Computed values

formula & symmetry & case & theory & remark & result & experimental value \\
\hline
(11-20) rhombohedral In2Ga3As5 surface & R3m, rhombohedral & 8.2 Å film & DFT (LDA) & doubtful: it includes the strain energy of another functional's geometry & surface energy 0.66 J/m² & - \\
(100) orthorhombic platinum monosilicide surface & Pnma, orthorhombic & 8.4 Å film & DFT (PBEsol) & - & work function 5.01 eV & PtSi (Pnma): work function = 5.4 eV (approximate mid-value of reported values) \\
WAlN2 & P3m1 & - & rSCAN & - & computed band gap 0.00 eV & - \\
hexagonal CsHfBr3 & P63/mmc, hexagonal & - & DFT (PBEsol) & - & density of states within about 0.4 eV of the Fermi level 0.450 states/eV per atom & - \\
monoclinic Al3In5Ga2As10 & Pm, monoclinic & - & DFT (r2SCAN) & - & mean distance from In to its 4 nearest neighbours 2.619 Å; mean distance from Al to its 4 nearest neighbours 2.469 Å & - \\
CuCl (copper monochloride) & - & film with its surfaces parallel to the (110) planes, about 9 Å thick, with Br for the outermost Cl & DFT (PBEsol) & - & mean distance to the nearest neighbour 2.277 Å; height between the outermost atoms 8.267 Å; distance from a replaced site to the nearest atom of the rest of the film 2.339 Å & - \\
beta-Si3N4 & P63/m & (0001) surface, 5.9 Å film & DFT (PBEsol) & doubtful: it includes the strain energy of another functional's geometry & surface energy 2.76 J/m² & Si3N4 (phase not stated): mean surface energy = 1.8 J/m² (clean powder) \\
monoclinic SiGe & Cm, monoclinic & neutral silicon vacancy (next to 2 Ge and 2 Si), 36-atom cell, Ge-rich & DFT (LDA) & doubtful: it includes the strain energy of another functional's geometry & formation energy 3.40 eV & - \\